Simulation summary

[PBEsol] Sn3GePb3 (space group Cm): density of states within about 0.4 eV of the Fermi level = 0.192 states/eV per atom
[optB88-vdW] tetragonal caesium silver antimony bromide (space group P4/mmm), ordered P4/mmm structure with 33% unlike-atom pairs: density of states within about 0.4 eV of the Fermi level = 0.119 states/eV per atom
[AM05] cubic vanadium(IV) oxide (space group Fm-3m): density of states within about 0.4 eV of the Fermi level = 0.637 states/eV per atom, spin polarisation near the Fermi level = 99.75 %, largest spin moment on one atom = 0.934 μB
[PBE+D3(BJ)] trigonal V2SeTe3 (space group P-3m1): density of states within about 0.4 eV of the Fermi level = 0.576 states/eV per atom, spin polarisation near the Fermi level = -20.87 %, largest spin moment on one atom = 0.798 μB
[PBEsol] tetragonal HfZrNbGeO8 (space group I-4) (remark: doubtful): density of states within about 0.4 eV of the Fermi level = 0.310 states/eV per atom
[PBE] tetragonal K3Ru2OBr10 (space group I4/mmm): density of states within about 0.4 eV of the Fermi level = 0.565 states/eV per atom
[PBEsol] orthorhombic HfTaTi2O8 (space group Pmmm), +1% (001) biaxial strain, out-of-plane dimension fixed: density of states within about 0.4 eV of the Fermi level = 0.447 states/eV per atom, spin polarisation near the Fermi level = 29.46 %, largest spin moment on one atom = 0.387 μB, energy relative to the unstrained cell = 3.919 meV/atom, mean in-plane stress, positive in tension = 5.883 GPa
[WC] BaMo6S8 Chevrel phase (remark: doubtful): density of states within about 0.4 eV of the Fermi level = 0.478 states/eV per atom
[PBE] tetragonal TiNbN2 (space group P4/mmm): density of states within about 0.4 eV of the Fermi level = 0.456 states/eV per atom
[GFN1-xTB (tight binding)] trigonal W3TaS4Se4 (space group P3m1), -0.8% (0001) biaxial strain: density of states within about 0.4 eV of the Fermi level = 0.292 states/eV per atom, energy relative to the unstrained cell = 1.511 meV/atom, mean in-plane stress, positive in tension = -1.682 GPa
[PBE+D3(BJ)] monoclinic W2Hf2S7Se (space group Pm): density of states within about 0.4 eV of the Fermi level = 0.523 states/eV per atom
[PBEsol] hexagonal Nb4InC3 (space group P63/mmc), +1.6% [0001] uniaxial strain: density of states within about 0.4 eV of the Fermi level = 0.269 states/eV per atom, energy relative to the unstrained cell = 3.292 meV/atom, uniaxial stress, positive in tension = 4.871 GPa